Computed values

r²SCAN run on amorphous In-Zn oxide (In:Zn = 5:1), O atom (of those within 4 Å) whose 1s level changes most at an O vacancy (charge +2) (remark: such values missed their lab check; a learned potential made the glass; some sites aren't minima in HSE06; some sites include a lasting rearrangement of the glass) finished: size of the quadrupole coupling C_Q of ¹⁷O (mean over 34 sites) = 3.20 MHz, size of the quadrupole coupling C_Q of ¹⁷O (lowest of 34 sites) = 1.29 MHz, size of the quadrupole coupling C_Q of ¹⁷O (highest of 34 sites) = 6.65 MHz, scatter (1σ) of the size of the quadrupole coupling C_Q of ¹⁷O (over 34 sites) = 1.34 MHz, size of the quadrupole coupling C_Q of ¹⁷O (mean over the 4 sites where it's bonded to 2 In and 1 Zn) = 3.54 MHz, size of the quadrupole coupling C_Q of ¹⁷O (mean over the 7 sites where it's bonded to 3 In) = 4.88 MHz
LAK on r2SCAN geometries run on amorphous Ga-Zn oxide (Ga:Zn = 1:5), O atom (of those within 4 Å) whose 1s level changes most at an O vacancy holding one H (charge -1; with two electrons trapped on metals) (remark: such values missed their lab check; a learned potential made the glass; some sites may ionize in a larger cell; some sites aren't minima in HSE06; most sites are probably less stable than at charge +1) finished: size of the quadrupole coupling C_Q of ¹⁷O (mean over the 7 sites where it's bonded to 4 Zn) = 1.91 MHz
r²SCAN run on a-In–Ga–Zn–O with cation ratio In:Ga:Zn = 2:3:1, O atom (of those within 4 Å) whose 1s level changes most at an O vacancy holding one H (charge +1) (remark: such values missed their lab check; a learned potential made the glass; some sites include a lasting rearrangement of the glass) finished: size of the quadrupole coupling C_Q of ¹⁷O (mean over the 3 sites where it's bonded to 2 In and 2 Ga) = 2.72 MHz, size of the quadrupole coupling C_Q of ¹⁷O (mean over the 5 sites where it's bonded to 1 In and 2 Ga) = 5.71 MHz, size of the quadrupole coupling C_Q of ¹⁷O (mean over the 4 sites where it's bonded to 1 In, 1 Ga and 1 Zn) = 4.84 MHz
LAK on r2SCAN geometries run on InGaZnO₄ (amorphous, low density, 5.24 g/cm³), hydroxyl's O at interstitial H (charge +1) (remark: such values missed their lab check; a learned potential made the glass; some sites aren't minima in HSE06; some sites include a lasting rearrangement of the glass) finished: size of the quadrupole coupling C_Q of ¹⁷O (mean over the 5 sites where it's bonded to 1 In and 1 Ga) = 6.64 MHz, size of the quadrupole coupling C_Q of ¹⁷O (mean over the 3 sites where it's bonded to 3 Zn) = 5.92 MHz